DFT results

According to optB88-vdW//r2SCAN+rVV10, the reaction [CH3S]* + Hf(NMe2)4 → NMe2* + [CH3S]Hf(NMe2)3 (Hf(NMe2)4 = tetrakis(dimethylamido)hafnium) at a full inhibitor layer of methanethiol (bound by MeSH + OH* → CH3S* + H2O; 3.3 per nm²) on amorphous HfO2 surface with an OH density of 6.7 nm⁻² (A = 1.19 nm² per cell) (remark: not checked against measurements; one patch of a glass that a learned potential made; the separated products may be too high) has an overall reaction energy, separated reactants to separated products of -0.10 eV. At the r2SCAN-D4//ωB97X-D3(BJ) level, the gas-phase dissociative electron attachment e⁻ + Y(EtCp)2 → Y(EtCp)⁻ + EtCp (remark: not checked against measurements) shows a 0 K thermochemical threshold energy of 3.46 eV. At the scalar-relativistic Hartree-Fock level, an isolated pair of neutral Tc and Ba atoms (lowest electronic state found, relative to the separate atoms) (remark: not checked against measurements) shows a two-body interaction energy at 0.8 Å separation of 671.3 eV, a two-body interaction energy at 0.9 Å separation of 430.1 eV, a two-body interaction energy at 1 Å separation of 280.4 eV, a two-body interaction energy at 1.1 Å separation of 181.8 eV, a two-body interaction energy at 1.2 Å separation of 119.0 eV and a two-body interaction energy at 1.3 Å separation of 78.45 eV. At the transition-state theory on CCSD(T)//PBE0-D3(BJ) level, the gas-phase reaction SiMe3(OiPr) → SiMe3(OH) + propene (remark: not checked against measurements) shows a log10[k∞(200 °C)/s⁻¹] of -15.5, a log10[k∞(300 °C)/s⁻¹] of -10.3 and a log10[k∞(400 °C)/s⁻¹] of -6.7. According to ωB97M-V//ωB97X-D3(BJ), the gas-phase dissociative electron attachment e⁻ + Bi(OMe)2 → Bi(OMe)⁻ + OCH3 (remark: not checked against measurements) has a 0 K thermochemical threshold energy of 0.85 eV. According to HSE06 on r2SCAN geometries, an O atom (bonded to 1 In and 3 Zn at 1.94 to 2.09 Å) in a-InZnO (In:Zn = 1:3) (undefected host, quenched structure no. 4) (remark: such values missed their lab check; a learned potential made the glass; the sign means little, as η is near 1) has an electric quadrupole coupling constant C_Q of the O-17 nucleus of 1.77 MHz. At the ωB97M-V//ωB97X-D3(BJ) level, gaseous MgCl(OiPr) (name: chloro(isopropoxo)magnesium) shows a Mg-centred 3s character of the orbital holding the additional electron in the structurally relaxed anion of 63 %, a Cl-centred 3p character of the orbital holding the additional electron in the structurally relaxed anion of 6 %, a contribution from outside the free atoms' occupied shells to the extra electron's orbital in the optimised anion of 26 % and an RMS radius of the excess-electron orbital in the relaxed anion of 2.3 Å. At the PBE0-D3(BJ)//ωB97X-D3(BJ) level, the reaction TaCl4(OH)(g) + e⁻ → TaCl3(OH)⁺(g) + Cl⁻(g) + e⁻ (remark: not checked against measurements) shows a 0 K thermochemical threshold energy of 7.00 eV. At the r²SCAN level, Al vacancy pair in Al (Fm-3m) (remark: this method missed its lab check on diffusion in compounds, but not in pure metals) shows a diffusion barrier of 0.45 eV, an activation energy for diffusion, including defect formation and migration of 1.90 eV and a migration energy referenced to the lowest-energy metastable state on the migration path of 0.38 eV. According to ωB97M-V/SMD//B3LYP-D4 with no outer waters, the uncharged aqueous species [Sn(OH)4(H2O)2] (dist. oct., spin mult. 1) has a HOMO energy level (E_HOMO) of -10.799 eV, a LUMO energy level (E_LUMO, potentially a diffuse state) of 0.226 eV, an implicit solvation energy of -150.7 kJ mol⁻¹ and a μ of 6.47 D. At the HSE06 (partly with r2SCAN force constants) + T-matrix and Boltzmann transport level, Zn on Si's site in 3C-SiC (F-43m) (neutral, 2 unpaired electrons, 1e20 defects/cm³, 300 K, relaxation-time approximation) (remark: the same calculation in r2SCAN missed its lab check; leaves out scattering by the defect's spin or reorientation; may not be converged in the phonon mesh; rough, as its spin state depends on the k-points) shows a phonon frequency f_50 at 50% of the accumulated κph of 2.0 THz and a Λph at 50% cumulative κph of 2000 nm. At the rev-vdW-DF2//r2SCAN+rVV10 level, an inhibitor layer of benzotriazole (bound by benzotriazole → C6H4N3* + ½ H2) on clean TiN(100) (A = 1.78 nm² per cell) (remark: r2SCAN+rVV10 missed its lab check on layers' densities and losses; its electronic state is in doubt) shows a saturated surface coverage, with filling stopped when sites run out or the energy gain per further molecule is more than 1.3 eV below that of the first of 4.5 molecules per nm². According to r²SCAN, the asymmetric (3 -1 -4)/(-1 -5 4) interface between two C54 TiSi2 grains misoriented by 105° (with c the longest axis and a the shortest) has a largest void radius, taken to atomic centers with no atomic radius subtracted of 2.27 Å. According to r²SCAN, a V_N in a TiN(001)-electrode stack of amorphous Ta2O5 (4.2 Å deep in the electrode from interface 1, site with 6 Ti nearest neighbours, areal density 8.6×10¹³ cm⁻²) (remark: one site in one model) has a smallest Ti-Ti separation across the vacancy of 3.08 Å. According to BEEF-vdW on rescaled rev-vdW-DF2 geometries, a single Pt-for-W substitution in the uppermost atomic plane of W(100) (remark: the same calculation in rev-vdW-DF2 missed its lab check on pure metals) has a formation energy of substitutional Pt on the W site (referenced to the elemental solids) of -1.53 eV and an E_segr from a like site at 4.6 Å depth to this site (negative if exothermic) of -2.38 eV. At the HSE06 (partly with r2SCAN force constants) + T-matrix and Boltzmann transport level, Co on Mg's site in MgO (Fm-3m) (neutral, 3 unpaired electrons, 1e20 defects/cm³, 300 K, relaxation-time approximation) (remark: the same calculation in r2SCAN missed its lab check; leaves out scattering by the defect's spin or reorientation) shows a phonon frequency f_50 at 50% of the accumulated κph of 6.3 THz and a Λph at 50% cumulative κph of 29 nm. At the ωB97M-V/C-PCM//B3LYP-D4 level, the Si–O bond-breaking reaction of the SiO2 model cluster SiF3-OSi(OH)3 with HO2⁻ (O–O bond retained) in water (extra explicit waters: 3, etchant: 1 M, mechanism: associative) (remark: this method missed its lab check; the change with temperature is unreliable) shows a decadic logarithm of the Eyring–Polanyi rate per bond in s⁻¹ at 80 °C with etchant at 1 mol dm⁻³ of 2.6. At the B2GP-PLYP-D3(BJ)//ωB97X-D3(BJ) level, the reaction GeH3I(g) + e⁻ → GeH3⁺(g) + I⁻(g) + e⁻ (remark: not checked against measurements) shows a 0 K thermochemical threshold energy of 7.84 eV. At the r2SCAN on r2SCAN+rVV10 geometries level, intact adsorbed AlH3(NEtMe2) on α-cristobalite SiO2(101) with 4.9 single silanols per nm² (coverage 0.61 per nm²) shows an adsorbate-induced VL shift vs. the surface before adsorption of -0.61 eV. At the transition-state theory on r2SCAN on r2SCAN+rVV10 geometries level, one HCl molecule in Si36F8O68 model of FSG (SiOF) containing 7 atom % F (remark: not checked against measurements; the glass is a bond-switching model; uncertain by an order of magnitude or more; a real film may be far more permeable) shows a log10 of the permeation coefficient in mol/(m·s·Pa) (low-pressure limit, 200 °C, median of 5 cells) of -25.0, a log10 of the permeation coefficient in mol/(m·s·Pa) (low-pressure limit, 400 °C, median of 5 cells) of -22.0 and a log10 of the permeation coefficient in mol/(m·s·Pa) (low-pressure limit, 900 °C, median of 5 cells) of -18.8. At the HSE06 ΔSCF on r2SCAN geometries level, an In atom (with a share of the trapped electrons; neighbours O at 2.18, 2.19, 2.22, 2.25 and 2.32 Å; nearest metal In at 2.86 Å; 4.14 Å from the defect) at interstitial H (charge -1; as a hydroxyl; nearest metals Ga at 2.3 Å, In at 2.4 Å, In at 2.4 Å, Zn at 2.5 Å and Ga at 2.5 Å) in non-crystalline In–Ga–Zn oxide with [In]:[Ga]:[Zn] = 2:2:1 (remark: not checked against measurements; a learned potential made the glass; it may ionize in a larger cell; metals trap two of the electrons, and in HSE06 such forms are almost never as stable as charge +1; without the cell's charged background, about 0.2 eV higher per unit of positive charge) shows an In 3d BE shift vs. mean In BE of the defect-free film of -0.82 eV. According to r2SCAN+rVV10, perovskite (SrHfO3)_8 containing 1 Hf-site Sc and 1 O-site F (most stable arrangement identified, P1 cell fully relaxed at 0 GPa) (remark: not checked against measurements) has an average Sr bond length of 2.679 Å, a length of the shortest bond to any strontium atom of 2.499 Å, an effective CN of Sr atoms of 8.1, a maximum displacement of strontium atoms from their ideal sites of 0.18 Å, an average Hf bond length of 2.076 Å and a length of the shortest bond to any hafnium atom of 1.961 Å. According to ωB97M-V//r2SCAN+rVV10, trisilylamine adsorbed on bare β-Ga2O3(010) (coverage 0.73 per nm², reacted: split into Si3NH8 (on Ga and O) and H (on Ga), 1 Si-H bond opened) (remark: not checked against measurements; the surface is metastable, as it has a lower form; other products may be lower) has an E_ads for reactive adsorption from the gas phase (negative if exothermic) of -3.76 eV. According to rev-vdW-DF2, CHOH* → COH* + H* on Al/Rh-terminated RhAl(110) (remark: not checked against measurements) has a reaction energy at infinite separation of the adsorbed species of -0.24 eV. According to r2SCAN-D4//PBE0-D3(BJ), the gas-phase reaction CHICO → CHCO + I has a ΔH_rxn at 298 K of 209.8 kJ mol⁻¹. At the LAK + Landauer transport level, W at the Σ7 [0001] symmetric tilt grain boundary with (21-30) boundary plane in hcp Ru (substitutional at Ru site, 1.64 solute atoms/nm²) (remark: the same calculation in r2SCAN missed its lab check on pure metals' clean boundaries; may not be converged) shows a ΔRA relative to the clean boundary of 0.069 fΩ m², a Sharvin-corrected specific resistance of 0.648 fΩ m², an average reflection probability R of 48.8 % and a conductance per area from the Landauer formula of 0.7528 ×10¹⁵ S/m². According to r²SCAN, an In atom (bonded to 6 O; 3.68 Å from the defect) at interstitial H (charge -1; as H on metal; nearest metals Zn at 1.6 Å, Zn at 1.7 Å, In at 2.9 Å, In at 3.1 Å and Zn at 3.3 Å) in amorphous In-Ga-Zn oxide (In:Ga:Zn = 2:1:3) (remark: such values missed their lab check, which had only other elements; a learned potential made the glass; usually not the lowest form at this charge; the sign means little, as η is near 1) has a C_Q(¹¹⁵In) of -162 MHz and an asymmetry parameter η of the electric field gradient tensor of 0.94. At the r2SCAN-D4/SMD//B3LYP-D4 level, the reaction of SiF3-H with F⁻ in water that breaks the Si–H bond (extra explicit waters: 3, etchant: 1 M, mechanism: associative) (remark: this method missed its lab check; no saddle was found, so a constrained structure stands in for it) shows a first transition-state free energy referenced to the reactants at infinite separation (silicon–fluorine bond formation, 25 °C) of 28.2 kJ mol⁻¹. At the scalar-relativistic Hartree-Fock level, an isolated neutral I–Ba atom pair (lowest state found, referenced to the free atoms) (remark: not checked against measurements) shows a two-body interaction energy at 0.8 Å separation of 827.9 eV, a two-body interaction energy at 0.9 Å separation of 539.1 eV, a two-body interaction energy at 1 Å separation of 358.4 eV, a two-body interaction energy at 1.1 Å separation of 246.5 eV, a two-body interaction energy at 1.2 Å separation of 174.2 eV and a two-body interaction energy at 1.3 Å separation of 125.1 eV. According to scalar-relativistic r2SCAN, an isolated neutral In–Sn atom pair (lowest state found, referenced to the free atoms) (remark: not checked against measurements) has a two-body interaction energy at 1.4 Å separation of 48.48 eV, a two-body interaction energy at 1.5 Å separation of 31.47 eV, a two-body interaction energy at 1.6 Å separation of 20.38 eV, a two-body interaction energy at 1.8 Å separation of 8.155 eV, a two-body interaction energy at 2 Å separation of 2.632 eV and a two-body interaction energy at 2.2 Å separation of -0.029 eV. At the DD-RSH-CAM level, W on Y's site in YAG (Y3Al5O12) (Ia-3d) shows a highest thermodynamically stable charge state of 3 e. At the r2SCAN-D4//ωB97X-D3(BJ) level, gaseous ReMe3⁻ (quartet, anion of: trimethylrhenium) shows a doublet-state electronic energy with respect to the quartet state of 0.19 eV.